Simulation summary

## Al3MnSb3Se (R3m)
HSE06 results
double refraction at 248 nm calculated from HSE06 hybrid-functional bands: 0.146
real part of the complex refractive index at 248 nm from HSE06 bands: 2.56

## Al4GeSiTe2 (I-4)
HSE06 results
double refraction at 248 nm calculated from HSE06 hybrid-functional bands: 0.252
real part of the complex refractive index at 248 nm from HSE06 bands: 2.66